At the r2SCAN level, Cu₄RhNb (space group F-43m) (remark: without LO-TO splitting) shows a highest Γ-point phonon frequency of 388 1/cm.

At the r2SCAN level, BaOsRuO6 (space group P312) (remark: doubtful: the cells may be in different spin or electronic states, so their differences needn't come from the stated change; without LO-TO splitting) shows a highest Γ-point phonon frequency of 658 1/cm.